Simulation summary

At the r²SCAN level, V<sub>6</sub>AuSb [Pm-3, cubic] shows a distance between nearest vanadium atoms of 2.45 Å, a d<sub>NN</sub>(V–Au) of 2.76 Å and a d<sub>NN</sub>(V–Sb) of 2.77 Å.
At the r²SCAN level, Zr2Nb4Ga3C3 [C2/c] shows a d<sub>NN</sub>(Nb–C) of 2.17 Å, a d<sub>NN</sub>(Zr–C) of 2.31 Å and a d<sub>NN</sub>(Nb–Ga) of 2.82 Å.